First-principles data

| Crystal | Space group | Theory | Result |
|---|---|---|---|
| La2Ni4Ge3Si | P-4m2 | r²SCAN | shortest Ni–Ge bond length 2.38 angstrom; shortest Ni–Si bond length 2.38 angstrom; shortest La–Ge bond length 3.18 angstrom |
| TlNiPuS3 | Cmcm | r²SCAN | shortest Ni–S bond length 2.26 angstrom; shortest Pu–S bond length 2.69 angstrom; shortest Tl–S bond length 3.29 angstrom |
| kuznetsovite (Hg3(AsO4)Cl) | - | r²SCAN | shortest As–O bond length 1.67 angstrom; shortest Hg–O bond length 2.23 angstrom; shortest Hg–Cl bond length 2.87 angstrom |
| Cu4Zn2Ga3 | C2/m | r²SCAN | NN Cu–Cu separation 2.41 angstrom; shortest Cu–Ga bond length 2.41 angstrom; shortest Cu–Zn bond length 2.46 angstrom |
| ScZrCo2 | P4/mmm | r²SCAN | shortest Zr–Co bond length 2.73 angstrom; shortest Sc–Co bond length 2.78 angstrom |
| Hf2NiGa3 | Cm, #8 | r²SCAN | shortest Ni–Ga bond length 2.35 angstrom; shortest Hf–Ga bond length 2.81 angstrom |
| Li4VTe3O12 | P2, #3 | r²SCAN | shortest Te–O bond length 1.89 angstrom; shortest Li–O bond length 1.94 angstrom; shortest V–O bond length 1.94 angstrom |
| TlBiF4 | P21/m, #11 | r²SCAN | shortest Bi–F bond length 2.27 angstrom; shortest Tl–F bond length 2.58 angstrom |
| Li2YNpF8 | I-4, #82 | r2SCAN+U | shortest Li–F bond length 1.89 angstrom; shortest Y–F bond length 2.25 angstrom; shortest Np–F bond length 2.38 angstrom |
| NaHf2N3 | Cmcm, #63 | r²SCAN | shortest Hf–N bond length 2.00 angstrom; shortest Na–N bond length 2.31 angstrom |
| La2PtCu3 | Fmmm, #69 | r²SCAN | NN Cu–Cu separation 2.43 angstrom; shortest Pt–Cu bond length 2.56 angstrom; shortest La–Cu bond length 3.13 angstrom; shortest La–Pt bond length 3.13 angstrom |
| KGeTe3 | P-1, #2 | r2SCAN+rVV10 | shortest Ge–Te bond length 2.54 angstrom; shortest K–Te bond length 3.50 angstrom |
| Y2MgCoC | P4/mmm, #123 | r²SCAN | shortest Co–C bond length 1.84 angstrom; shortest Y–C bond length 2.54 angstrom; shortest Y–Mg bond length 3.14 angstrom |
| Co3O2F4 | P21, #4 | r2SCAN+U | shortest Co–O bond length 1.75 angstrom; shortest Co–F bond length 1.99 angstrom |
| Pb5SeS4 | C2/m | r2SCAN+rVV10 | shortest Pb–S bond length 2.96 angstrom; shortest Pb–Se bond length 3.03 angstrom |
| Nb11Mo | Cmmm, #65 | r²SCAN | shortest Nb–Mo bond length 2.80 angstrom; NN Nb–Nb separation 2.82 angstrom |
| AgVWO6 | P-31c | r²SCAN | shortest V–O bond length 1.88 angstrom; shortest W–O bond length 1.92 angstrom; shortest Ag–O bond length 2.38 angstrom |
| Tl3Pm2TbTe6 | C2/m, #12 | r2SCAN+rVV10 | shortest Tb–Te bond length 3.10 angstrom; shortest Pm–Te bond length 3.15 angstrom; shortest Tl–Te bond length 3.42 angstrom |
| MgCo2Ge | Fm-3m, #225 | r²SCAN | shortest Co–Ge bond length 2.51 angstrom; shortest Mg–Co bond length 2.51 angstrom |
| C18H19NO2 | P-1 | r2SCAN+rVV10 | shortest C–H bond length 1.08 angstrom; shortest C–O bond length 1.22 angstrom; NN C–C separation 1.39 angstrom; shortest C–N bond length 1.40 angstrom |
| Y2RhIrIn4 | Amm2, #38 | r²SCAN | shortest Rh–In bond length 2.75 angstrom; shortest Ir–In bond length 2.76 angstrom; shortest Y–Rh bond length 2.90 angstrom; shortest Y–Ir bond length 2.96 angstrom |
| La2ZnSi3 | Fmmm, #69 | r²SCAN | NN Si–Si separation 2.37 angstrom; shortest Zn–Si bond length 2.37 angstrom; shortest La–Si bond length 3.23 angstrom |
| HoAu | Pm-3m | r²SCAN | shortest Ho–Au bond length 3.08 angstrom |
| Ga3Al4 | Immm, #71 | r²SCAN | NN Al–Al separation 2.83 angstrom; shortest Ga–Al bond length 2.84 angstrom |
| TmNi2Ge2 | I4/mmm, #139 | r²SCAN | shortest Ni–Ge bond length 2.32 angstrom; shortest Tm–Ge bond length 3.09 angstrom |
| Sc2V3Si4 | P41212, #92 | r²SCAN | NN Si–Si separation 2.40 angstrom; shortest V–Si bond length 2.42 angstrom; shortest Sc–Si bond length 2.66 angstrom |
| Ba2MgPd4Sn3 | P-4m2 | r²SCAN | shortest Pd–Sn bond length 2.70 angstrom; shortest Mg–Pd bond length 2.74 angstrom; shortest Ba–Pd bond length 3.56 angstrom |
| LaCeH2Br4 | P-6m2, #187 | r2SCAN+rVV10 | shortest Ce–H bond length 2.35 angstrom; shortest La–H bond length 2.35 angstrom; shortest Ce–Br bond length 3.04 angstrom; shortest La–Br bond length 3.06 angstrom |
| Y3PdZn3Si2 | P-62m, #189 | r²SCAN | shortest Zn–Si bond length 2.66 angstrom; shortest Pd–Zn bond length 2.68 angstrom; shortest Y–Pd bond length 2.85 angstrom |
| Mn5Ga6 | C2/m, #12 | r²SCAN | shortest Mn–Ga bond length 2.61 angstrom |
| Li2Ca3Cl8 | Cmce, #64 | r2SCAN+rVV10 | shortest Li–Cl bond length 2.35 angstrom; shortest Ca–Cl bond length 2.67 angstrom |
| Y15Si9C | P63mc, #186 | r²SCAN | shortest Y–C bond length 2.45 angstrom; shortest Y–Si bond length 2.92 angstrom |